First-principles data

Cu<sub>2</sub>C<sub>2</sub>N<sub>2</sub>SeS (space group No. 156) (2/2 superlattice) was studied in MACE-MPA-0 (machine-learned potential), where its volume equals 18.9 Å³ per atom.
InPtBaGe<sub>2</sub> (space group No. 107) was studied in PET-MAD-S 1.6 (machine-learned potential), where its formation energy equals -0.66 eV per atom.
1T-chromium ditelluride was studied in HSE06 (remark: doubtful: it includes the strain energy of another functional's geometry), where its formation energy equals -0.36 eV per atom.
BSiGeAs (space group No. 24) (1/1 superlattice) was studied in HSE06, where its formation energy equals -0.03 eV per atom.
A free-standing 2D crystal of LuOBr (lutetium oxybromide) (2L, θ = 180°, Br atop O) was studied in rVV10, where its binding energy of the two layers equals 0.291 J/m².
Within r2SCAN, GaAl (space group No. 38) (3/3 superlattice) is found to have a density of 4.557 g/cm³, a mean distance to the nearest neighbour of 2.716 Å, a lattice constant a of 9.007 Å, a lattice constant b of 2.807 Å, a lattice constant c of 8.363 Å and a mean distance from Ga to its 8 nearest neighbours of 2.806 Å.
Within PBEsol, CoIr<sub>2</sub>Fe (space group No. 123) is found to have a net magnetic moment of 0.70 μB per atom.
ZnCuNiY (space group No. 160) was studied in r2SCAN, where its volume equals 16.9 Å³ per atom.
Co2Ir2Rh (space group P4/m) (1 + 1 superlattice) was studied in r2SCAN, where its volume equals 13.0 Å³ per atom.
Fe<sub>3</sub>Ti<sub>2</sub>As<sub>2</sub> (space group No. 160) was studied in r2SCAN (remark: doubtful), where its mean electron effective mass equals 3.15 electron masses.
Co<sub>2</sub>Ru<sub>3</sub>Os<sub>3</sub>Sc<sub>4</sub> (space group No. 166) (2/2 superlattice) was studied in BEEF-vdW, where its density of states within about 0.4 eV of the Fermi level equals 0.983 states/eV per atom, its spin polarisation near the Fermi level equals -20.75 % and its largest spin moment on one atom equals 0.881 μB.
IrCoNb<sub>2</sub>Si<sub>2</sub> (space group No. 115) (2/2 superlattice) was studied in PBEsol, where its formation energy equals -0.70 eV per atom.